Simulation summary

DFT-r2SCAN run on monoclinic V3Ti4 in P21/m, No. 11 finished: B0 = 112 GPa
DFT-r2SCAN run on tetragonal SnTbTe in P4/nmm, No. 129 finished: B0 = 60 GPa
r2SCAN+rVV10 run on NaBiO3 in Pnma finished: B0 = 107 GPa
r2SCAN+rVV10 run on tetragonal Ga3Rb in I-4m2, No. 119 finished: B0 = 40 GPa
r2SCAN+rVV10 run on orthorhombic BaSbTe3 in P212121, No. 19 finished: B0 = 28 GPa
r2SCAN+U run on triclinic Al7Fe9O24 in P1, No. 1 finished: B0 = 198 GPa
DFT-r2SCAN run on hexagonal Al7C3N3 in P63mc, No. 186 finished: B0 = 181 GPa
DFT-r2SCAN run on monoclinic Mn6MgO12 in Cc, No. 9 finished: B0 = 126 GPa
r2SCAN+rVV10 run on K2TiTeS2 in Cmcm finished: B0 = 27 GPa
r2SCAN+U run on monoclinic V2Ga4O9 in C2/m, No. 12 finished: B0 = 180 GPa
DFT-r2SCAN run on rhombohedral ScCrB2O6 in R-3, No. 148 finished: B0 = 194 GPa
DFT-r2SCAN run on orthorhombic TiCuKSe3 in Cmcm, No. 63 finished: B0 = 38 GPa